Simulation summary

We ran HSE06 on r²SCAN geometries on Al_i in amorphous LaAlO3 (charge +1, Fermi level at mid-gap, mean over cells' lowest sites) (remark: not checked against measurements; a learned potential made the glass) and found that its solution energy relative to a free Al atom is -3.82 eV.